rev-vdW-DF2 gives the reaction cyclo[C(CH2CH2)CH(O)CHCHCHCH]* + O* → cyclo[C(CHCH2)CH(O)CHCHCHCH]* + OH* on Ru(10-15) (remark: this method missed its lab check; a lower path, on which other bonds change too, may exist) an activation energy relative to the separately adsorbed reactants of 1.68 eV.